Calculated properties

According to DFT (r2SCAN), Pt2La8Se2TeS3 (C2/m) ((100)-plane biaxial strain: -2.25%, cell clamped out of plane) has a mean nearest-neighbour (NN) spacing of 2.910 Å, a shortest Se–neighbor distance in the first coordination shell of 2.958 Å and a distance from Se to its farthest first-shell neighbor of 3.088 Å.
At the DFT (r2SCAN) level, NiHf8Ge3 (P422) (applied [100]–[001] shear of +4.5%) shows a mean nearest-neighbour (NN) spacing of 2.700 Å, a shortest Hf–neighbor distance in the first coordination shell of 2.708 Å and a distance from Hf to its farthest first-shell neighbor of 3.561 Å.
According to DFT (r2SCAN), MgGeZnSe3 (P3m1) (at the lattice parameters of MgSnZnSe3) (remark: doubtful) has a mean nearest-neighbour (NN) spacing of 2.779 Å.
At the DFT (r2SCAN) level, Fe3SrBa2O9 (P-3m1) (applied [11-20]–[1-100] shear of +0.75%) shows a mean nearest-neighbour (NN) spacing of 2.107 Å.
At the r2SCAN+D3(BJ) level, ordered TiS0.8Se1.2 (C2/m) (at the lattice parameters of Hf5S4Se6) shows a mean nearest-neighbour (NN) spacing of 2.486 Å and a mean bond length between the Ti site and its 6 nearest neighbours of 2.550 Å.
According to DFT (r2SCAN), TaZrSrBaO6 (P4/nmm) (applied [001]–[110] shear of +2.25%) has a mean nearest-neighbour (NN) spacing of 2.188 Å and a distance from Ba to its farthest first-shell neighbor of 2.979 Å.
At the r2SCAN+D3(BJ) level, AlSe (P63mc) (at the lattice parameters of GaSe) shows a mean nearest-neighbour (NN) spacing of 2.444 Å and a mean bond length between the Al site and its 4 nearest neighbours of 2.474 Å.
At the hybrid DFT (HSE06) level, La2AsPO8 (I-4) (ε = +2% along [100], all other strain components zero) shows a mean nearest-neighbour (NN) spacing of 1.768 Å, a shortest P–neighbor distance in the first coordination shell of 1.550 Å and a distance from P to its farthest first-shell neighbor of 1.551 Å.
At the DFT (PBEsol) level, Ag2EuSi2 (I4/mmm) ((110)-plane biaxial strain: +1.6%, cell clamped out of plane) shows a mean nearest-neighbour (NN) spacing of 2.612 Å, a shortest Eu–neighbor distance in the first coordination shell of 3.196 Å and a distance from Eu to its farthest first-shell neighbor of 3.409 Å.
At the DFT (r2SCAN) level, β-Mn-type Al2Mo3C (ε = +1.6% along [111], all other strain components zero) shows a mean nearest-neighbour (NN) spacing of 2.292 Å and a shortest Al–neighbor distance in the first coordination shell of 2.559 Å.
According to DFT (r2SCAN), Rh2Pd3 (R-3m) (+1.6% uniaxial strain along [1-100], other dimensions held) has a mean nearest-neighbour (NN) spacing of 2.694 Å, a shortest Pd–neighbor distance in the first coordination shell of 2.737 Å and a distance from Pd to its farthest first-shell neighbor of 2.800 Å.
According to DFT (r2SCAN), BiIn3Ag12 (Im-3m) (ε = -3.6% along [001], all other strain components zero) has a mean nearest-neighbour (NN) spacing of 2.897 Å, a shortest In–neighbor distance in the first coordination shell of 2.885 Å and a distance from In to its farthest first-shell neighbor of 2.991 Å.